Computed values

HfCp(NMe2)3 adsorbed on bare Si0.5Ge0.5(100), with buckled dimers (p(2×2)), 0.82 intact molecules per nm²
functional: r²SCAN+rVV10
remark: partly dissociated, with a bond stretched by over 18%; one random arrangement of the alloy; at best metastable, as a reacted form is lower in r2SCAN+rVV10
shortest bond from adsorbate Hf to surface Ge: 3.01 Å
shortest bond from adsorbate N to surface Si: 1.87 Å
largest change in Hf-N bond length on adsorption: 0.399 Å
largest change in Hf-C bond length on adsorption: -0.093 Å
largest change in C-N bond length on adsorption: 0.043 Å

Hf(NMe2)4 adsorbed on bare Ge(100), with buckled dimers (p(2×2)), 0.78 intact molecules per nm²
functional: r²SCAN+rVV10
shortest bond from adsorbate Hf to surface Ge: 3.10 Å
shortest bond from adsorbate N to surface Ge: 2.02 Å
largest change in Hf-N bond length on adsorption: 0.292 Å
largest change in C-N bond length on adsorption: 0.031 Å
largest change in C-H bond length on adsorption: -0.010 Å